| compound | case | method | remark | result |
|---|---|---|---|---|
| reaction H2O2* → 2 OH* on Rh(111) precovered with 1.9 (MeCp) per nm² | supercell area of 1.57 nm² | rev-vdW-DF2 | this method missed its lab check on clean surfaces' barriers | activation barrier from the adsorbed reactant 0.05 eV; reverse activation barrier from the separately adsorbed products 2.82 eV |
| decomposition of surface-bound HCOOH to surface-bound COOH and H on Ru(0001) with 2.9 coadsorbed CH<sub>2</sub>CHCH<sub>2</sub> per nm² | supercell area of 1.02 nm² | optB88-vdW//rev-vdW-DF2 | the same calculation in rev-vdW-DF2 missed its lab check on clean surfaces' barriers | activation barrier from the adsorbed reactant 0.60 eV; reverse activation barrier from the separately adsorbed products 1.11 eV; energy of the transition state less that on the clean surface, both relative to the gas 0.23 eV |
| reaction Ru(acac)2(CO)2* → Ru(acac)2(CO)* + CO* on Al-terminated RuAl(100) precovered with 4.3 C2H5 per nm² | 1.61 nm² cell, acac: acetylacetonate | RPBE//rev-vdW-DF2 | the reactant is unbound in this method, so this means little | activation barrier from the adsorbed reactant 2.31 eV |
| SiHCl<sub>3</sub>* dissociation to SiHCl<sub>2</sub>* + Cl* on the (111) face of Si-terminated CoSi<sub>2</sub> carrying 1.3 ⁱPr-amd per nm² | 1.49 nm² cell, iPr-amd: N,N'-diisopropylacetamidinate | r2SCAN+rVV10//rev-vdW-DF2 | the same calculation in rev-vdW-DF2 missed its lab check on clean surfaces' barriers | activation barrier from the adsorbed reactant 0.97 eV; reverse activation barrier from the separately adsorbed products 2.24 eV; energy of the transition state relative to the gas-phase reactant 0.55 eV |
| SiIOCH<sub>3</sub>* → CH<sub>3</sub>O* + SiI* on HfSi(210) (Si-term., b < c < a) | - | RPBE//rev-vdW-DF2 | - | activation barrier from the adsorbed reactant 0.50 eV |
| reaction cyclo[C(CHCH2)CHCHCHCH]* → cyclo[C(CCH2)CHCHCHCH]* + H* on Ni-terminated δ-Ni2Si(100) (axes b < a < c) precovered with 15.3 Si per nm² | supercell area of 1.05 nm² | RPBE//rev-vdW-DF2 | the barrier may be too high, as the path starts above the reactants' lowest state | activation barrier from the adsorbed reactant 1.85 eV; energy of the transition state less that on the clean surface, both relative to the gas 1.36 eV |
| reaction NiCp(NO)* → Ni(cyclo[CCHCHCHCH])(NO)* + H* on Si-terminated NiSi2(111) precovered with 15.6 Ni per nm² | supercell area of 1.15 nm² | r2SCAN+rVV10//rev-vdW-DF2 | the same calculation in rev-vdW-DF2 missed its lab check on clean surfaces' barriers | activation barrier from the adsorbed reactant 0.69 eV; energy of the transition state relative to the gas-phase reactant -2.33 eV |
| cyclo[C(CH<sub>3</sub>)(SiI)CHCHCHCH]* → (MeCp)* + SiI* on the Sc/Si-terminated ScSi(010) surface (c < a < b setting) | - | rev-vdW-DF2 | this method missed its lab check; the path may rise further; the barrier may be far too high, as the path may not begin at the reactant's lowest pose; only an estimate, as no saddle converged; further bonds break past the saddle | activation barrier from the adsorbed reactant 0.84 eV |
| CH<sub>3</sub>Br* → CH<sub>3</sub>* + Br* on the Si/Ti-terminated C54-TiSi<sub>2</sub>(131) surface (lattice parameters a < b < c) | - | rev-vdW-DF2 | this method missed its lab check | activation barrier from the adsorbed reactant 0.51 eV; energy of the transition state relative to the gas-phase reactant -0.48 eV |
| reaction HfHCp(NH)* → HfH(NH)* + (Cp)* on Hf/N-terminated HfN(100) | - | rev-vdW-DF2 | this method missed its lab check; the saddle has no imaginary mode on a rigid slab; a much lower path may exist; DFT didn't follow the whole path | activation barrier from the adsorbed reactant 1.68 eV |
| the reaction AlH(N(CH3)2)* → Al(N(CH3)2)* + H* on Al-terminated NiAl(100) | - | rev-vdW-DF2 | this method missed its lab check | activation barrier from the adsorbed reactant 0.34 eV |
| the reaction TaBr5* → TaBr4* + Br* on Al-terminated Al3Ta(110) precovered with 3.6 CH3CH(CH2)CH3 per nm² | 1.4 nm² cell | RPBE//rev-vdW-DF2 | the layer rearranges into a higher form than its reference, and a lower one may exist; the reactant is unbound in this method, so this means little | activation barrier from the adsorbed reactant 0.70 eV |
| dissociation of adsorbed Al(N(CH<sub>3</sub>)<sub>2</sub>)2Cl into adsorbed Al(N(CH<sub>3</sub>)<sub>2</sub>)Cl and N(CH<sub>3</sub>)<sub>2</sub> on Al-terminated Ni<sub>2</sub>Al<sub>3</sub>(10-11) | - | RPBE//rev-vdW-DF2 | - | activation barrier from the adsorbed reactant 0.92 eV; energy of the transition state relative to the gas-phase reactant -0.98 eV |
| reaction Si2Cl6* → 2 SiCl3* on Si-terminated tetragonal MoSi2(112) precovered with 3.2 N(CH3)2 per nm² | supercell area of 1.24 nm² | optB88-vdW//rev-vdW-DF2 | the same calculation in rev-vdW-DF2 missed its lab check on clean surfaces' barriers; DFT didn't follow the whole path; further bonds break past the saddle | activation barrier from the adsorbed reactant 1.65 eV; energy of the transition state relative to the gas-phase reactant 0.84 eV |
| reaction ZrCp2Cl2* → ZrCp2Cl* + Cl* on Al-terminated D023-ZrAl3(110) | - | RPBE//rev-vdW-DF2 | the barrier may be too low, as DFT didn't follow the whole path | activation barrier from the adsorbed reactant 0.84 eV; energy of the transition state relative to the gas-phase reactant 0.83 eV |
| the reaction SiHCl3* → SiCl3* + H* on Si-terminated tetragonal WSi2(112) precovered with 14.5 Si per nm² | 1.24 nm² cell | rev-vdW-DF2 | this method missed its lab check on clean surfaces' barriers; an adsorbed state may be short-lived; the search may have missed a lower arrangement of the layer | activation barrier from the adsorbed reactant 0.46 eV |
| the reaction cyclo[CH2CH2CH2CH2CH2CH2CH2CH2]* → cyclo[CH2CH2CH2CH2CH2CH2CH2CH]* + H* on Ir(100) | - | RPBE//rev-vdW-DF2 | the reactant is unbound in this method, so this means little | activation barrier from the adsorbed reactant 0.41 eV |
| TaI<sub>5</sub>* → TaI<sub>4</sub>* + I* on the Si-terminated TaSi<sub>2</sub>(10-12) surface with 6.5 CH<sub>3</sub>/nm² preadsorbed | supercell area of 1.53 nm² | RPBE//rev-vdW-DF2 | the surface itself rearranges; an adsorbed state may be short-lived; the reactant is unbound in this method, so this means little | activation barrier from the adsorbed reactant 0.31 eV |
| the reaction NHN* → NH* + N* on Pt(111) | - | RPBE//rev-vdW-DF2 | - | activation barrier from the adsorbed reactant 2.05 eV |
| reaction Ni(iPr-dad)2* → Ni(iPr-dad)* + iPr-dad* on Ni/Si-terminated NiSi(111) precovered with 0.6 iPr-dad per nm² | 1.54 nm² cell, iPr-dad: 1,4-diisopropyl-1,4-diazabutadiene | RPBE//rev-vdW-DF2 | the layer rearranges into a higher form than its reference, and a lower one may exist; DFT didn't follow the whole path; the reactant is unbound in this method, so this means little | activation barrier from the adsorbed reactant 0.70 eV |
| reaction Rh(CH2CHCH2)(CO)2* → Rh(CO)2* + CH2CHCH2* on Si-terminated MnP-type RhSi(011) (axes b < a < c) precovered with 3.8 CH2CHCH2 per nm² | supercell area of 1.58 nm² | rev-vdW-DF2 | this method missed its lab check on clean surfaces' barriers; the layer has a lower arrangement that the search missed; the saddle has no imaginary mode on a rigid slab; the surface itself rearranges | activation barrier from the adsorbed reactant 0.45 eV; energy of the transition state less that on the clean surface, both relative to the gas 1.41 eV |
| reaction Cu(P(CH3)3)(acac)* → Cu(P(CH3)3)* + acac* on Al-terminated θ-CuAl2(001) precovered with 10.9 Al per nm² | 1.83 nm² cell, acac: acetylacetonate | r2SCAN+rVV10//rev-vdW-DF2 | the same calculation in rev-vdW-DF2 missed its lab check on clean surfaces' barriers; the surface itself rearranges; an adsorbed state may be short-lived; it may split as it lands; the saddle has no imaginary mode on a rigid slab; an earlier saddle may be higher | activation barrier from the adsorbed reactant 0.01 eV |
| H loss from adsorbed AlH(CH<sub>3</sub>)<sub>2</sub> to give Al(CH<sub>3</sub>)<sub>2</sub>* and H* on Al/Co-terminated CoAl(110) with 14.3 atoms/nm² of predeposited Al | supercell area of 0.91 nm² | rev-vdW-DF2 | this method missed its lab check on clean surfaces' barriers; it may split as it lands | activation barrier from the adsorbed reactant 0.17 eV |
| SiHBr(ads) → SiH(ads) + Br(ads) on Si-terminated Mo<sub>5</sub>Si<sub>3</sub>(110) | - | RPBE//rev-vdW-DF2 | - | activation barrier from the adsorbed reactant 0.66 eV |